First-principles data

formula, case, theory, remark, result
α-cristobalite SiO2(101) with a single-silanol density of 4.9 nm⁻², "band of the S-H stretch of SH bonded to Hf (one mode per cell) at the reacting site after the step O-HfBr3* + H2S → O-HfBr2(SH)* + HBr (earlier: HfBr4 binds at O-H and loses Br as HBr), 1.6 nm² cell", HSE06-D3(BJ), not checked against measurements; the product may have lower forms, IR intensity per cell with the field normal to the surface 0.0 km/mol
otherwise H-covered Si(110), "band of the Si-H stretch of SiH bonded to Ge and two Si (one mode per cell) beside the reacting site before the step Si2H6(g) → Si2H5* + H* (at two bonded surface atoms (bare Si and bare Ge)), 1.3 nm² cell", GGA-PBEsol, "not checked against measurements; rough, from few k-points", total in-plane IR intensity per cell (both components added) 61 km/mol
(0001) surface of β-Si3N4 bearing 6.0 NH2 and 6.0 NH per square nanometer, "band of the rock of NH2 bonded to Si (2 modes per cell) at the reacting site before the step N-HfCl(NH2)2* + NH3 → N-Hf(NH2)3* + HCl (earlier: HfCl4 binds at N-H and loses Cl as HCl, then NH3 replaces the grafted group's Cl with NH2, releasing HCl (twice)), 1.5 nm² cell", rev-vdW-DF2, not checked against measurements, IR intensity per cell with the field normal to the surface 3.4 km/mol